Computed values

crystal; symmetry; system; method; remark; result
hafnium dioxide; P2₁/c; baddeleyite structure, axes a < b < c, β = 100°, in compression along [001], other stresses relaxed; DFT (r2SCAN); past the first instability in r2SCAN; "transverse strain along [010] at 20% compressive strain 4.2 %; transverse strain along [010] at 22% compressive strain 4.7 %; transverse strain along [010] at 24% compressive strain 5.4 %; transverse strain along [010] at 25% compressive strain 6.1 %; transverse strain along [010] at 25.5% compressive strain 6.6 %"
gallium(III) arsenide; F4̄3m; ordered Mg-for-Ga substitution (1 per 8 Ga sites), neutral Ga7MgAs8 cell of symmetry F-43m, in tension along [111], other stresses relaxed; DFT (r2SCAN); -; "transverse strain ε_⊥ orthogonal to [11̄0] and the load under an applied tensile strain of 1% -0.3 %; transverse strain ε_⊥ orthogonal to [11̄0] and the load under an applied tensile strain of 2.5% -0.6 %; transverse strain ε_⊥ orthogonal to [11̄0] and the load under an applied tensile strain of 5% -1.2 %; transverse strain ε_⊥ orthogonal to [11̄0] and the load under an applied tensile strain of 7.5% -1.6 %; transverse strain ε_⊥ orthogonal to [11̄0] and the load under an applied tensile strain of 10% -1.9 %; transverse strain ε_⊥ orthogonal to [11̄0] and the load under an applied tensile strain of 12.5% -2.1 %"
cobalt disilicide; Fm3̄m; fluorite-type structure, in compression along [111], other stresses relaxed; DFT (r2SCAN); past the first instability in r2SCAN; "transverse strain along [11̄0] at 8% compressive strain 2.3 %; transverse strain along [11̄0] at 10% compressive strain 2.8 %; transverse strain along [11̄0] at 12% compressive strain 3.5 %; transverse strain along [11̄0] at 14% compressive strain 4.0 %; transverse strain along [11̄0] at 16% compressive strain 4.6 %; transverse strain along [11̄0] at 18% compressive strain 5.4 %"
lithium metatantalate; R3c; LiNbO3-type structure, in tension along [10-10], other stresses relaxed; DFT (r2SCAN); -; "transverse strain along [1̄21̄0] at 1% tensile strain -0.1 %; transverse strain along [1̄21̄0] at 2.5% tensile strain -0.3 %; transverse strain along [1̄21̄0] at 5% tensile strain -0.6 %; transverse strain along [1̄21̄0] at 7.5% tensile strain -0.9 %; transverse strain along [1̄21̄0] at 8.8% tensile strain -1.0 %; transverse strain along [1̄21̄0] at 9.5% tensile strain -0.9 %"
Si; Fd-3m; under a constant hydrostatic pressure of 4 GPa, in tension along [100], other stresses relaxed, stress and strain counted from the hydrostatic state; DFT (r2SCAN); -; "transverse strain ε_⊥ orthogonal to [010] and the load under an applied tensile strain of 15% -3.3 %; transverse strain ε_⊥ orthogonal to [010] and the load under an applied tensile strain of 17.5% -3.7 %; transverse strain ε_⊥ orthogonal to [010] and the load under an applied tensile strain of 20% -4.1 %; transverse strain ε_⊥ orthogonal to [010] and the load under an applied tensile strain of 22.5% -4.5 %; transverse strain ε_⊥ orthogonal to [010] and the load under an applied tensile strain of 25% -5.3 %; transverse strain ε_⊥ orthogonal to [010] and the load under an applied tensile strain of 27.5% -6.6 %"
metallic rhodium; Fm3̄m; under a constant hydrostatic tension of 2 GPa, in tension along [111], other stresses relaxed, stress and strain counted from the hydrostatic state; DFT (r2SCAN); "run without spin, though a magnetic state lies lower at the highest stress; past the first instability in r2SCAN"; "transverse strain along [11̄0] at 10% tensile strain -1.6 %; transverse strain along [11̄0] at 12.5% tensile strain -1.9 %; transverse strain along [11̄0] at 15% tensile strain -2.2 %; transverse strain along [11̄0] at 17.5% tensile strain -2.5 %; transverse strain along [11̄0] at 20% tensile strain -2.7 %; transverse strain along [11̄0] at 22.5% tensile strain -3.0 %"
germanium; Fd3̄m; under a constant hydrostatic pressure of 8 GPa, in tension along [111], other stresses relaxed, stress and strain counted from the hydrostatic state; DFT (r2SCAN); -; "transverse strain ε_⊥ orthogonal to [11̄0] and the load under an applied tensile strain of 1% -0.2 %; transverse strain ε_⊥ orthogonal to [11̄0] and the load under an applied tensile strain of 2.5% -0.5 %; transverse strain ε_⊥ orthogonal to [11̄0] and the load under an applied tensile strain of 5% -0.9 %; transverse strain ε_⊥ orthogonal to [11̄0] and the load under an applied tensile strain of 7.5% -1.3 %; transverse strain ε_⊥ orthogonal to [11̄0] and the load under an applied tensile strain of 10% -1.6 %; transverse strain ε_⊥ orthogonal to [11̄0] and the load under an applied tensile strain of 12.5% -1.9 %"
C; Fd-3m; in tension along [211], other stresses relaxed; DFT (r2SCAN); -; "transverse strain along [011̄] at 1% tensile strain -0.1 %; transverse strain along [011̄] at 2.5% tensile strain -0.2 %; transverse strain along [011̄] at 5% tensile strain -0.3 %; transverse strain along [011̄] at 7.5% tensile strain -0.4 %; transverse strain along [011̄] at 10% tensile strain -0.4 %; transverse strain along [011̄] at 12.5% tensile strain -0.5 %"
W; Im-3m; in tension along [111], other stresses relaxed; DFT (r2SCAN); -; "transverse strain ε_⊥ orthogonal to [11̄0] and the load under an applied tensile strain of 1% -0.3 %; transverse strain ε_⊥ orthogonal to [11̄0] and the load under an applied tensile strain of 2.5% -0.7 %; transverse strain ε_⊥ orthogonal to [11̄0] and the load under an applied tensile strain of 5% -1.4 %; transverse strain ε_⊥ orthogonal to [11̄0] and the load under an applied tensile strain of 7.5% -2.1 %; transverse strain ε_⊥ orthogonal to [11̄0] and the load under an applied tensile strain of 10% -2.8 %; transverse strain ε_⊥ orthogonal to [11̄0] and the load under an applied tensile strain of 12.5% -3.4 %"
nickel monoaluminide; Pm3̄m; under a constant hydrostatic pressure of 4 GPa, in tension along [100], other stresses relaxed, stress and strain counted from the hydrostatic state; DFT (r2SCAN); -; "transverse strain along [010] at 1% tensile strain -0.4 %; transverse strain along [010] at 2.5% tensile strain -1.0 %; transverse strain along [010] at 5% tensile strain -1.9 %; transverse strain along [010] at 7.5% tensile strain -2.9 %; transverse strain along [010] at 10% tensile strain -3.8 %; transverse strain along [010] at 12.5% tensile strain -4.7 %"
LN; R3c; LiNbO3-type structure, in tension along [2-1-10], other stresses relaxed; DFT (r2SCAN); -; "transverse strain ε_⊥ orthogonal to [011̄0] and the load under an applied tensile strain of 1% -0.2 %; transverse strain ε_⊥ orthogonal to [011̄0] and the load under an applied tensile strain of 2.5% -0.5 %; transverse strain ε_⊥ orthogonal to [011̄0] and the load under an applied tensile strain of 5% -1.0 %; transverse strain ε_⊥ orthogonal to [011̄0] and the load under an applied tensile strain of 6.2% -1.1 %; transverse strain ε_⊥ orthogonal to [011̄0] and the load under an applied tensile strain of 7.5% -1.3 %; transverse strain ε_⊥ orthogonal to [011̄0] and the load under an applied tensile strain of 8.1% -1.3 %"
indium(III) phosphide; F4̄3m; ordered C-for-P substitution (1 per 8 P sites), neutral In8P7C cell of symmetry F-43m, in tension along [111], other stresses relaxed; DFT (r2SCAN); -; "transverse strain ε_⊥ orthogonal to [11̄0] and the load under an applied tensile strain of 15% -2.5 %; transverse strain ε_⊥ orthogonal to [11̄0] and the load under an applied tensile strain of 16.2% -2.4 %; transverse strain ε_⊥ orthogonal to [11̄0] and the load under an applied tensile strain of 17.5% -2.3 %"
tantalum mononitride; P6̄m2; WC-type structure, in compression along [0001], other stresses relaxed; DFT (r2SCAN); -; "transverse strain along [21̄1̄0] at 0.8% compressive strain 0.1 %; transverse strain along [21̄1̄0] at 2% compressive strain 0.3 %; transverse strain along [21̄1̄0] at 4% compressive strain 0.8 %; transverse strain along [21̄1̄0] at 6% compressive strain 1.2 %; transverse strain along [21̄1̄0] at 8% compressive strain 1.6 %; transverse strain along [21̄1̄0] at 10% compressive strain 2.1 %"
niobium metal; Im3̄m; in tension along [100], other stresses relaxed; DFT (r2SCAN); past the first instability in r2SCAN; transverse strain ε_⊥ orthogonal to [010] and the load under an applied tensile strain of 20% -5.9 %
titanium mononitride; Fm3̄m; under a constant hydrostatic pressure of 8 GPa, in tension along [100], other stresses relaxed, stress and strain counted from the hydrostatic state; DFT (r2SCAN); -; "transverse strain along [010] at 1% tensile strain -0.2 %; transverse strain along [010] at 2.5% tensile strain -0.4 %; transverse strain along [010] at 5% tensile strain -0.8 %; transverse strain along [010] at 7.5% tensile strain -1.1 %"
AlN; P63mc; ordered alloy with Ga on 1 of 8 Al sites, wurtzite structure, neutral Al7GaN8 cell of symmetry P3m1, in tension along [0001], other stresses relaxed; DFT (r2SCAN); -; "transverse strain ε_⊥ orthogonal to [21̄1̄0] and the load under an applied tensile strain of 15% -1.3 %; transverse strain ε_⊥ orthogonal to [21̄1̄0] and the load under an applied tensile strain of 16.2% -1.2 %; transverse strain ε_⊥ orthogonal to [21̄1̄0] and the load under an applied tensile strain of 17.5% -1.1 %"
Al; Fm-3m; under a constant hydrostatic pressure of 8 GPa, in tension along [100], other stresses relaxed, stress and strain counted from the hydrostatic state; DFT (r2SCAN); past the first instability in r2SCAN; "transverse strain along [010] at 17.5% tensile strain -3.6 %; transverse strain along [010] at 20% tensile strain -3.9 %; transverse strain along [010] at 22.5% tensile strain -4.1 %; transverse strain along [010] at 25% tensile strain -4.3 %; transverse strain along [010] at 27.5% tensile strain -4.5 %; transverse strain along [010] at 30% tensile strain -4.7 %"
molybdenum; Im3̄m; in compression along [111], other stresses relaxed; DFT (r2SCAN); past the first instability in r2SCAN; "lateral strain normal to both the load axis and [11̄0] at 24% axial compression 10.6 %; lateral strain normal to both the load axis and [11̄0] at 26% axial compression 12.0 %; lateral strain normal to both the load axis and [11̄0] at 28% axial compression 14.0 %; lateral strain normal to both the load axis and [11̄0] at 30% axial compression 16.0 %"
Ni; Fm-3m; in tension along [110], other stresses relaxed; DFT (PBEsol); -; "transverse strain along [001] at 10% tensile strain -6.9 %; transverse strain along [001] at 12.5% tensile strain -9.3 %"
Ir; Fm-3m; under a constant hydrostatic pressure of 4 GPa, in tension along [111], other stresses relaxed, stress and strain counted from the hydrostatic state; DFT (r2SCAN); -; "transverse strain ε_⊥ orthogonal to [11̄0] and the load under an applied tensile strain of 1% -0.2 %; transverse strain ε_⊥ orthogonal to [11̄0] and the load under an applied tensile strain of 2.5% -0.5 %; transverse strain ε_⊥ orthogonal to [11̄0] and the load under an applied tensile strain of 5% -0.9 %; transverse strain ε_⊥ orthogonal to [11̄0] and the load under an applied tensile strain of 7.5% -1.2 %"
gallium(III) nitride; P6₃mc; ordered Be-for-Ga substitution (1 per 8 Ga sites), wurtzite structure, neutral Ga7BeN8 cell of symmetry P3m1, in tension along [0001], other stresses relaxed; DFT (r2SCAN); -; "transverse strain ε_⊥ orthogonal to [21̄1̄0] and the load under an applied tensile strain of 1% -0.2 %; transverse strain ε_⊥ orthogonal to [21̄1̄0] and the load under an applied tensile strain of 2.5% -0.5 %; transverse strain ε_⊥ orthogonal to [21̄1̄0] and the load under an applied tensile strain of 5% -0.9 %; transverse strain ε_⊥ orthogonal to [21̄1̄0] and the load under an applied tensile strain of 7.5% -1.3 %; transverse strain ε_⊥ orthogonal to [21̄1̄0] and the load under an applied tensile strain of 8.8% -1.4 %; transverse strain ε_⊥ orthogonal to [21̄1̄0] and the load under an applied tensile strain of 9.4% -1.5 %"
niobium mononitride; Fm3̄m; in tension along [111], other stresses relaxed; DFT (r2SCAN); in r2SCAN the structure is unstable, or nearly so, even before it's strained; "transverse strain along [11̄0] at 1% tensile strain -0.4 %; transverse strain along [11̄0] at 2.5% tensile strain -1.0 %; transverse strain along [11̄0] at 5% tensile strain -1.9 %; transverse strain along [11̄0] at 7.5% tensile strain -2.8 %; transverse strain along [11̄0] at 10% tensile strain -3.7 %; transverse strain along [11̄0] at 12.5% tensile strain -4.6 %"
TiSi2; Fddd; C54 structure, axes b < a < c, in compression along [001], other stresses relaxed; DFT (r2SCAN); -; "lateral strain normal to both the load axis and [100] at 12% axial compression 5.2 %; lateral strain normal to both the load axis and [100] at 14% axial compression 6.9 %"
boron nitride; F4̄3m; in tension along [100], other stresses relaxed; DFT (r2SCAN); -; "transverse strain ε_⊥ orthogonal to [010] and the load under an applied tensile strain of 1% -0.2 %; transverse strain ε_⊥ orthogonal to [010] and the load under an applied tensile strain of 2.5% -0.4 %; transverse strain ε_⊥ orthogonal to [010] and the load under an applied tensile strain of 5% -0.7 %; transverse strain ε_⊥ orthogonal to [010] and the load under an applied tensile strain of 7.5% -0.9 %; transverse strain ε_⊥ orthogonal to [010] and the load under an applied tensile strain of 10% -1.1 %; transverse strain ε_⊥ orthogonal to [010] and the load under an applied tensile strain of 12.5% -1.2 %"